[HSE06@PBE] Ga₂AlP₃ (#8): calculated E_gap = 2.27 eV
[GW (G₀W₀@PBEsol)] WO3 (R-3c): calculated E_gap = 1.14 eV [expt.: WO3 (P21/c): band gap 2.8 eV (n-type)]
[DFT-PBEsol] WMoO6 (P4mm) (remark: doubtful: the gap is so narrow that the bands may be crossed or inverted): calculated E_gap = 0.11 eV
[DFT-PBEsol] TaVN₂ (#44): calculated E_gap = 0.00 eV
[DFT-HSE06] Hg4SeTe3 (R3m): calculated E_gap = 0.00 eV
[DFT-PBE] rock-salt AgCl (Fm-3m): calculated E_gap = 0.90 eV [expt.: band gap 3.2 eV (indirect)]
[HSE06+D4] In₂GaPAs₂ (#8): calculated E_gap = 0.99 eV
[DFT-r2SCAN] TaNb₂AsP₂ (#8), +2% [100] uniaxial strain: calculated E_gap = 0.00 eV